DFT results

Formula & Space group & Functional & Result \\
\hline
MgTaCoIr & #216 & DFT (r2SCAN) & Ta 5d partial density of states at the Fermi level per eV per Ta atom 0.46; Co 3d partial density of states at the Fermi level per eV per Co atom 0.26; Ir 5d partial density of states at the Fermi level per eV per Ir atom 0.22 \\
CaCu6As2 & P4/mmm & DFT (r2SCAN) & Ca 3d partial density of states at the Fermi level per eV per Ca atom 0.18; Cu 3d partial density of states at the Fermi level per eV per Cu atom 0.12; As 4s partial density of states at the Fermi level per eV per As atom 0.031; As 4p partial density of states at the Fermi level per eV per As atom 0.42 \\
MoPdAu & #107 & DFT (r2SCAN) & Mo 4d partial density of states at the Fermi level per eV per Mo atom 1.14; Pd 4d partial density of states at the Fermi level per eV per Pd atom 0.36; Au 5d partial density of states at the Fermi level per eV per Au atom 0.19 \\
Sr2AuSb2 & #12 & r²SCAN+rVV10 & Sr 4d partial density of states at the Fermi level per eV per Sr atom 0.058; Au 5d partial density of states at the Fermi level per eV per Au atom 0.014; Sb 5s partial density of states at the Fermi level per eV per Sb atom 0.012; Sb 5p partial density of states at the Fermi level per eV per Sb atom 0.056 \\
Mn2Rh5CuB2 & P4/mbm & DFT (r2SCAN) & Mn 3d partial density of states at the Fermi level per eV per Mn atom 0.15; Rh 4d partial density of states at the Fermi level per eV per Rh atom 0.53; Cu 3d partial density of states at the Fermi level per eV per Cu atom 0.31; B 2p partial density of states at the Fermi level per eV per B atom 0.13 \\
TaNbCAs & #187 & DFT (r2SCAN) & Ta 5d partial density of states at the Fermi level per eV per Ta atom 0.44; Nb 4d partial density of states at the Fermi level per eV per Nb atom 0.53; C 2p partial density of states at the Fermi level per eV per C atom 0.076; As 4s partial density of states at the Fermi level per eV per As atom 0.014; As 4p partial density of states at the Fermi level per eV per As atom 0.15 \\
Sr3In2Sn3 & #63 & DFT (r2SCAN) & Sr 4d partial density of states at the Fermi level per eV per Sr atom 0.24; In 5s partial density of states at the Fermi level per eV per In atom 0.050; In 5p partial density of states at the Fermi level per eV per In atom 0.16; Sn 5s partial density of states at the Fermi level per eV per Sn atom 0.032; Sn 5p partial density of states at the Fermi level per eV per Sn atom 0.24 \\
SrTe3 & P4/mmm & r²SCAN+rVV10 & Sr 4d partial density of states at the Fermi level per eV per Sr atom 0.028; Te 5s partial density of states at the Fermi level per eV per Te atom 0.017; Te 5p partial density of states at the Fermi level per eV per Te atom 0.37 \\
LaZnSn & #194 & DFT (r2SCAN) & La 5d partial density of states at the Fermi level per eV per La atom 1.48; La 4f partial density of states at the Fermi level per eV per La atom 0.079; Zn 3d partial density of states at the Fermi level per eV per Zn atom 0.012; Sn 5s partial density of states at the Fermi level per eV per Sn atom 0.003; Sn 5p partial density of states at the Fermi level per eV per Sn atom 0.13 \\
Y3Rh2Ir7 & R-3m & DFT (r2SCAN) & Y 4d partial density of states at the Fermi level per eV per Y atom 0.32; Rh 4d partial density of states at the Fermi level per eV per Rh atom 0.96; Ir 5d partial density of states at the Fermi level per eV per Ir atom 0.99 \\
YAg7Ga5 & #44 & DFT (r2SCAN) & Y 4d partial density of states at the Fermi level per eV per Y atom 0.89; Ag 4d partial density of states at the Fermi level per eV per Ag atom 0.048; Ga 4s partial density of states at the Fermi level per eV per Ga atom 0.065; Ga 4p partial density of states at the Fermi level per eV per Ga atom 0.26 \\
Ta14WFe & Cmmm & DFT (r2SCAN) & Ta 5d partial density of states at the Fermi level per eV per Ta atom 0.87; W 5d partial density of states at the Fermi level per eV per W atom 0.62; Fe 3d partial density of states at the Fermi level per eV per Fe atom 0.97 \\
CoRh4CuGa2 & #123 & DFT (r2SCAN) & Co 3d partial density of states at the Fermi level per eV per Co atom 0.44; Rh 4d partial density of states at the Fermi level per eV per Rh atom 0.61; Cu 3d partial density of states at the Fermi level per eV per Cu atom 0.35; Ga 4s partial density of states at the Fermi level per eV per Ga atom 0.027; Ga 4p partial density of states at the Fermi level per eV per Ga atom 0.11 \\
Zr3RhCu2 & #65 & DFT (r2SCAN) & Zr 4d partial density of states at the Fermi level per eV per Zr atom 1.32; Rh 4d partial density of states at the Fermi level per eV per Rh atom 0.33; Cu 3d partial density of states at the Fermi level per eV per Cu atom 0.24 \\
AgGa3Cr8Se16 & #115 & DFT (r2SCAN) & Ag 4d partial density of states at the Fermi level per eV per Ag atom 0.017; Ga 4s partial density of states at the Fermi level per eV per Ga atom 0.13; Ga 4p partial density of states at the Fermi level per eV per Ga atom 0.12; Cr 3d partial density of states at the Fermi level per eV per Cr atom 0.42; Se 4p partial density of states at the Fermi level per eV per Se atom 0.095 \\
Au2InGa2 & #11 & DFT (r2SCAN) & Au 5d partial density of states at the Fermi level per eV per Au atom 0.072; In 5s partial density of states at the Fermi level per eV per In atom 0.082; In 5p partial density of states at the Fermi level per eV per In atom 0.31; Ga 4s partial density of states at the Fermi level per eV per Ga atom 0.079; Ga 4p partial density of states at the Fermi level per eV per Ga atom 0.27 \\
Ca2Pd3P4 & I4/mmm & DFT (r2SCAN) & Ca 3d partial density of states at the Fermi level per eV per Ca atom 0.21; Pd 4d partial density of states at the Fermi level per eV per Pd atom 0.31; P 3p partial density of states at the Fermi level per eV per P atom 0.40 \\
La4Ni3Sn & #25 & DFT (r2SCAN) & La 5d partial density of states at the Fermi level per eV per La atom 0.90; La 4f partial density of states at the Fermi level per eV per La atom 0.066; Ni 3d partial density of states at the Fermi level per eV per Ni atom 0.52; Sn 5s partial density of states at the Fermi level per eV per Sn atom 0.008; Sn 5p partial density of states at the Fermi level per eV per Sn atom 0.20 \\
Ti6NiZn5 & Immm & DFT (r2SCAN) & Ti 3d partial density of states at the Fermi level per eV per Ti atom 0.85; Ni 3d partial density of states at the Fermi level per eV per Ni atom 0.31; Zn 3d partial density of states at the Fermi level per eV per Zn atom 0.012 \\
Ca5Pd2Sn & #140 & DFT (r2SCAN) & Ca 3d partial density of states at the Fermi level per eV per Ca atom 0.42; Pd 4d partial density of states at the Fermi level per eV per Pd atom 0.093; Sn 5s partial density of states at the Fermi level per eV per Sn atom 0.034; Sn 5p partial density of states at the Fermi level per eV per Sn atom 0.55 \\
Gd2YMg3Rh2Cu & #38 & DFT (r2SCAN) & Gd 5d partial density of states at the Fermi level per eV per Gd atom 0.91; Gd 4f partial density of states at the Fermi level per eV per Gd atom 0.044; Y 4d partial density of states at the Fermi level per eV per Y atom 0.92; Rh 4d partial density of states at the Fermi level per eV per Rh atom 0.32; Cu 3d partial density of states at the Fermi level per eV per Cu atom 0.078 \\
Ni20Zn3P6 & #225 & DFT (r2SCAN) & Ni 3d partial density of states at the Fermi level per eV per Ni atom 0.30; Zn 3d partial density of states at the Fermi level per eV per Zn atom 0.004; P 3p partial density of states at the Fermi level per eV per P atom 0.13 \\
NbFe3B2 & #65 & DFT (r2SCAN) & Nb 4d partial density of states at the Fermi level per eV per Nb atom 0.78; Fe 3d partial density of states at the Fermi level per eV per Fe atom 0.89; B 2p partial density of states at the Fermi level per eV per B atom 0.10 \\
BaNiZn2Ga & #123 & DFT (r2SCAN) & Ba 5d partial density of states at the Fermi level per eV per Ba atom 1.28; Ni 3d partial density of states at the Fermi level per eV per Ni atom 0.49; Zn 3d partial density of states at the Fermi level per eV per Zn atom 0.010; Ga 4s partial density of states at the Fermi level per eV per Ga atom 0.023; Ga 4p partial density of states at the Fermi level per eV per Ga atom 0.44 \\
Ba2Ag3In & #8 & DFT (r2SCAN) & Ba 5d partial density of states at the Fermi level per eV per Ba atom 0.57; Ag 4d partial density of states at the Fermi level per eV per Ag atom 0.030; In 5s partial density of states at the Fermi level per eV per In atom 0.031; In 5p partial density of states at the Fermi level per eV per In atom 1.07 \\
BaZnAl & #187 & DFT (r2SCAN) & Ba 5d partial density of states at the Fermi level per eV per Ba atom 0.66; Zn 3d partial density of states at the Fermi level per eV per Zn atom 0.014; Al 3p partial density of states at the Fermi level per eV per Al atom 1.11 \\
NiRh2Sn4 & #12 & DFT (r2SCAN) & Ni 3d partial density of states at the Fermi level per eV per Ni atom 0.42; Rh 4d partial density of states at the Fermi level per eV per Rh atom 0.36; Sn 5s partial density of states at the Fermi level per eV per Sn atom 0.052; Sn 5p partial density of states at the Fermi level per eV per Sn atom 0.29 \\
SrAu4In2Al & #166 & DFT (r2SCAN) & Sr 4d partial density of states at the Fermi level per eV per Sr atom 0.41; Au 5d partial density of states at the Fermi level per eV per Au atom 0.067; In 5s partial density of states at the Fermi level per eV per In atom 0.095; In 5p partial density of states at the Fermi level per eV per In atom 0.34; Al 3p partial density of states at the Fermi level per eV per Al atom 0.30 \\
Ca3Ni2O6 & #139 & r²SCAN+U & Ca 3d partial density of states at the Fermi level per eV per Ca atom 0.015; Ni 3d partial density of states at the Fermi level per eV per Ni atom 0.26; O 2p partial density of states at the Fermi level per eV per O atom 0.23 \\
LaGdOs2P2O2 & P4mm & DFT (r2SCAN) & La 5d partial density of states at the Fermi level per eV per La atom 0.066; La 4f partial density of states at the Fermi level per eV per La atom 0.013; Gd 5d partial density of states at the Fermi level per eV per Gd atom 0.071; Gd 4f partial density of states at the Fermi level per eV per Gd atom 0.007; Os 5d partial density of states at the Fermi level per eV per Os atom 0.50; P 3p partial density of states at the Fermi level per eV per P atom 0.10 \\
Ca2IrIn8 & #123 & DFT (r2SCAN) & Ca 3d partial density of states at the Fermi level per eV per Ca atom 0.36; Ir 5d partial density of states at the Fermi level per eV per Ir atom 0.35; In 5s partial density of states at the Fermi level per eV per In atom 0.075; In 5p partial density of states at the Fermi level per eV per In atom 0.27 \\
Pd7CuP2 & #139 & DFT (r2SCAN) & Pd 4d partial density of states at the Fermi level per eV per Pd atom 0.31; Cu 3d partial density of states at the Fermi level per eV per Cu atom 0.30; P 3p partial density of states at the Fermi level per eV per P atom 0.52 \\